According to RPBE, Pd$_{7}$B$_{3}$(10$\bar{1}$2) surface (P6$_{3}$mc, no. 186) has a surface energy σ of 1.23 J m⁻².

At the r2SCAN+rVV10 level, the (110) surface of fcc Ca (Fm-3m) shows a surface energy σ of 0.65 J m⁻².

At the r2SCAN level, the (210) surface of TiFe (Pm-3m) (no spin) shows a surface energy σ of 3.21 J m⁻².

At the r2SCAN level, Ti$_{2}$NbSn(001) surface (Cmcm, no. 63) shows a surface energy σ of 1.86 J m⁻².

According to r2SCAN+rVV10, CuScS$_{2}$(11$\bar{2}$0) surface (P3m1, no. 156) has a surface energy σ of 0.91 J m⁻².

At the r2SCAN level, Sr$_{16}$Rh$_{8}$Ta$_{7}$AsO$_{48}$(100) surface (I4/m, no. 87) shows a surface energy σ of 1.51 J m⁻².

At the r2SCAN+rVV10 level, the (110) surface of In5As3Se3 (Pmm2) shows a surface energy σ of 0.68 J m⁻².

According to r2SCAN, barium metavanadate(001) surface (C222, no. 21) has a surface energy σ of 0.56 J m⁻².

According to r2SCAN, chalcopyrite BeSnAs$_{2}$(111) surface (remark: may be polar) has a surface energy σ of 0.93 J m⁻².

At the r2SCAN level, Mn$_{4}$Fe$_{2}$Ga$_{3}$(01$\bar{1}$3) surface (P$\bar{3}$m1, no. 164) shows a surface energy σ of 1.46 J m⁻².

At the r2SCAN level, the (100) surface of Nb4FeP (I422) shows a surface energy σ of 2.58 J m⁻².

At the r2SCAN+rVV10 level, the (21-31) surface of N3S3F3 (R-3) shows a surface energy σ of 0.15 J m⁻².

At the r2SCAN level, Nb$_{2}$Fe$_{3}$Al(21$\bar{3}$0) surface (P6$_{3}$/mmc, no. 194) shows a surface energy σ of 2.63 J m⁻².

According to r2SCAN, the (101) surface of ZrRh (Cmcm) has a surface energy σ of 1.80 J m⁻².

According to LDA, W$_{3}$Si$_{4}$(112) surface (I4/mmm, no. 139) has a surface energy σ of 2.85 J m⁻².

According to r2SCAN, Fe$_{5}$GaAl$_{4}$(001) surface (P4/mmm, no. 123) has a surface energy σ of 1.92 J m⁻².

At the r2SCAN level, Cu$_{2}$CdGeTe$_{2}$S$_{2}$(230) surface (Pmn2$_{1}$, no. 31) (remark: perhaps lowered by a distortion) shows a surface energy σ of 0.27 J m⁻².

According to r2SCAN, monoclinic strontium zinc tungstate(10$\bar{1}$) surface has a surface energy σ of 1.02 J m⁻².

At the r2SCAN level, HfIr$_{7}$N$_{16}$(010) surface (P1, no. 1) shows a surface energy σ of 1.44 J m⁻².

According to r2SCAN, Ag$_{26}$ZnF$_{27}$(100) surface (Fm$\bar{3}$m, no. 225) has a surface energy σ of 0.36 J m⁻².

According to r2SCAN, Si$_{2}$BSb(100) surface (I$\bar{4}$2d, no. 122) has a surface energy σ of 1.05 J m⁻².

At the r2SCAN level, HfNi$_{2}$(001) surface (I4/mmm, no. 139) (no spin) shows a surface energy σ of 2.20 J m⁻².

At the r2SCAN level, BaCu$_{3}$Al$_{2}$(010) surface (Cmmm, no. 65) shows a surface energy σ of 0.70 J m⁻².

According to r2SCAN, CaPd$_{4}$Sn$_{2}$(211) surface (P4$_{2}$/mnm, no. 136) has a surface energy σ of 1.03 J m⁻².

According to r2SCAN, the (010) surface of RbBiO2 (C2/c) has a surface energy σ of 0.18 J m⁻².

According to r2SCAN, ZrMnFe(010) surface (Amm2, no. 38) has a surface energy σ of 2.20 J m⁻².

According to r2SCAN, Mg$_{7}$Zn$_{16}$SnS$_{24}$(12$\bar{1}$) surface (Pm, no. 6) has a surface energy σ of 0.48 J m⁻².

At the r2SCAN level, EuAuHg$_{2}$(041) surface (Cmcm, no. 63) shows a surface energy σ of 0.57 J m⁻².

According to r2SCAN+U, the (210) surface of Ni6GeO8 (Fm-3m) has a surface energy σ of 1.67 J m⁻².

At the r2SCAN level, Ag$_{16}$Cu$_{8}$AuP$_{7}$Se$_{32}$(10$\bar{1}$) surface (P1, no. 1) (remark: may be polar) shows a surface energy σ of 0.23 J m⁻².

According to r2SCAN+rVV10, HfZrTc$_{2}$(311) surface (Fm$\bar{3}$m, no. 225) has a surface energy σ of 2.73 J m⁻².

At the r2SCAN level, Y$_{17}$Bi$_{6}$GaO$_{36}$(11$\bar{1}$) surface (P1, no. 1) shows a surface energy σ of 1.01 J m⁻².